First-principles data

Q: What does SevenNet-l3i5 (machine-learned potential) give for Sn7Ge6Pb3 [Pm]?
A: The shear modulus (Hill average) is 9.24 GPa, the Young's modulus (Hill average) is 25.81 GPa, the highest zone-centre vibration of the computed cell is 214.9 cm⁻¹, the Poisson's ratio (Hill average) is 0.396, the longitudinal speed of sound in a polycrystal is 2.992 km/s and the transverse speed of sound in a polycrystal is 1.239 km/s.